DFT results

[LDA (VWN)] MgRh2W [P4/mmm, no. 123]: calculated band gap = 0.00 eV
[r²SCAN] Na3InP2 [Ibam], -3% biaxial strain in the (001) plane, other dimensions held: lowest optical phonon at the zone centre (negative if imaginary) = 35.97 cm⁻¹, mean electronic relative permittivity = 6.639, long-wavelength refractive index (mean over directions) = 2.577
[r²SCAN] CrRh4 [I4/m, no. 87], +0.5% [100] uniaxial strain: lowest optical phonon at the zone centre (negative if imaginary) = 161.9 cm⁻¹
[r2SCAN-L] Cu2GaTi [Fm-3m, no. 225]: calculated band gap = 0.00 eV
[PBEsol+D3(BJ)] Mg2S7Zn5 [R3m, no. 160], at the lattice parameters of Mg2Cd5S7: calculated band gap = 1.75 eV
[MVS] InNa2SbTe4 [P2/m, no. 10]: calculated band gap = 0.45 eV
[PET-OMat-S (machine-learned potential)] arsenopyrite-type iridium pernitride, +0.75% [100] uniaxial strain: energy relative to the unstrained cell = 1.059 meV/atom, uniaxial stress, positive in tension = 4.823 GPa
[GGA-PBEsol] CN2Ta3 [P-62m, no. 189]: resistivity times mean free path, ρλ (along c) = 22.14 10⁻¹⁶ Ω m²